| Formula | Space group | Case | Functional | Remark | Result |
|---|---|---|---|---|---|
| wurtzite GaN | P63mc | Al on Ga's site, in its lowest form at each charge | HSE06 | not checked against measurements | change in defect formation energy at -1.5% volumetric strain under hydrostatic deformation, charge state 0 -39 meV; change in defect formation energy at +1.5% volumetric strain under hydrostatic deformation, charge state 0 37 meV; change in defect formation energy at -2% biaxial strain in the (001) plane for charge state 0 -74 meV; change in defect formation energy at +2% biaxial strain in the (001) plane for charge state 0 67 meV; ΔE^f (q = 0, σ ∥ [100], ε = -1%) -12 meV; ΔE^f (q = 0, σ ∥ [100], ε = +1%) 12 meV |
| sinoite (Si2N2O) | - | vacancy on the Si sublattice (V_{Si}), charge -3, spin 1/2, about C1 symmetry, nucleus: Si with 1 O at 1.63 Å and 3 N at 1.65 to 1.74 Å, 1.65 Å from the atom with the most spin | PBEsol on HSE06 geometries | the isotropic part lacks core polarization | ²⁹Si isotropic hyperfine coupling constant 20.4 MHz; anisotropic ²⁹Si hyperfine constant b (A∥ = a + 2b) -1.51 MHz |
| atomic F on Si-precovered Mo(110) (14.3 Si/nm²) | - | supercell area of 1.12 nm² | RPBE//rev-vdW-DF2 | the same calculation in rev-vdW-DF2 missed its lab check on clean surfaces | adsorption energy ΔE_ads (exothermic negative) -4.63 eV; shift in adsorption energy vs. the clean surface (positive if weaker) -0.02 eV |
| amorphous Si3N4 surface with 4.3 NH2 and 4.3 NH groups per nm² | - | N atom (bonded to 2 C and Hf, and to Si of the surface) of intact adsorbed Hf(NMe2)4, adsorbed at a surface density of 0.86 × 10¹⁴ per cm² | PBEsol ΔSCF on r²SCAN+rVV10 geometries | not checked against measurements; one small patch, and a learned potential made the glass; the surface is metastable, as it has a lower form; a bond of the surface opens | N 1s binding energy shift relative to N bonded to 2 C and one Hf in gas-phase TDMAH 0.51 eV |
| wurtzite-type Al0.75Sc0.25N with zinc substituted on 8.33% and hafnium on 8.33% of the cation sites | - | zero external stress, random alloy modelled by one Al28Sc12Hf4Zn4N48 SQS | HSE06 | not checked against measurements | cell parameter a 3.288 Å; lattice constant c 5.015 Å |
| gaseous TaMeCl⁻ | - | triplet, anion of: chloro(methyl)tantalum | ωB97X-D3(BJ) | a ground state's spin is unsure | Ta-C internuclear distance 2.200 Å; Ta-Cl internuclear distance 2.398 Å; C–Ta–Cl angle 178 deg |
| adsorbed CH3F on Pt(111) | - | - | optB88-vdW//rev-vdW-DF2 | the same calculation in rev-vdW-DF2 missed its lab check on binding energies | adsorption Gibbs free energy ΔG_ads(T, p) at T = 200 °C and p = 10 Pa, harmonic approximation 0.70 eV; adsorption Gibbs free energy ΔG_ads(T, p) at T = 300 °C and p = 10 Pa, harmonic approximation 0.89 eV; adsorption Gibbs free energy ΔG_ads(T, p) at T = 400 °C and p = 10 Pa, harmonic approximation 1.08 eV |
| gas-phase dissociative ionization e⁻ + ZnCl(OiPr) → ZnCl⁺ + OiPr + 2 e⁻ | - | - | ωB97M-V//ωB97X-D3(BJ) | not checked against measurements | minimum energy thermochemically required for the reaction at 0 K 12.45 eV |
| C11b MoSi2 with Ni substituted on Si sites at the (112)[1-10] symmetric tilt grain boundary | - | area per solute atom of 0.82 nm² | PBEsol | not checked against measurements; the solute relaxes over 1 Å off that site | segregation energy at the most stable site, relative to a substitutional site in bulk MoSi2 (negative = favorable segregation) -1.15 eV |
| bare Cu(111) surface | - | reaction CoCp2 → Co(C5H5)* + C5H5* (CoCp2 = bis(cyclopentadienyl)cobalt) at a full inhibitor layer of acetylacetone (enol) (bound by Hacac → C5H7O2* + ½ H2; 2.7 per nm²), less one molecule per cell,, surface cell area 1.48 nm² | rev-vdW-DF2//r²SCAN+rVV10 | not checked against measurements; the inhibitors move aside, over an unknown barrier | energy of the adsorbed products relative to the separated reactants -0.74 eV |
| one Ag atom on a substrate-free 1H-MoSe2 single layer with an isolated Se vacancy in the upper atomic plane of Se | - | - | RPBE on r²SCAN+rVV10 geometries | not checked against measurements | Ea for penetration of the sheet from above, from the landing site 4.79 eV; ΔE‡ for upward passage through the sheet, relative to the landing site on the lower face 3.33 eV |
| Ta2O5 with an amorphous structure | - | reaction Ta-O + H2O → Ta-OH + H-O of one molecule with one Ta-O bond, one bond chosen for product stability, 1.92 Å long, coordination 6 O at the attacked Ta and 2 Ta at the leaving O, angle at that O 143° | PBE0-D3(BJ) on r²SCAN+rVV10 geometries | a learned potential made the glass; the attacked bond doesn't fully break | calculated Γ-point band gap of the cell at the transition state 5.55 eV; calculated Eg (supercell, Γ, product state) 5.56 eV |